Calculated properties

Calculations on the initial uptake of tricarbonyl(trimethylenemethane)ruthenium after the inhibitor aniline (100 Pa; a layer with a one-molecule gap in each cell wherever it stays) on bare NiSi(010), in the setting Pnma, whose b is the shortest axis versus amorphous SiO2 with 4.1 OH per nm² (at 10 Pa precursor) with transition-state theory on r2SCAN+rVV10 (no better than guessing on published processes) (remark: this method missed its lab check on sticking probabilities; first steps on ideal surfaces, not a film's selectivity; one patch of a glass that a learned potential made; the limits are for a further step that takes 1 s or no time; the reference surface relaxed to a lower form; the slab has a lower form; this approach missed its lab check on selectivity; uptake on NiSi(010) is rough) yield a lower bound on log10 of the NiSi(010):SiO₂ uptake-rate ratio at 250 °C of 0.5, a lower bound on log10 of the NiSi(010):SiO₂ uptake-rate ratio at 350 °C of -0.5, an upper bound of the log10 uptake-rate ratio of NiSi(010) to SiO₂ at 250 °C of 2.0 and an upper bound of the log10 uptake-rate ratio of NiSi(010) to SiO₂ at 350 °C of 2.8.